DFT results

formula; symmetry; case; theory; computed HOMO-LUMO energy gap ΔEHL [eV]
rhombohedral Sc3In3TiSe8; R-3m; substitutional Zn on the In site, on 1 of 6 sublattice sites; r2SCAN; 0.000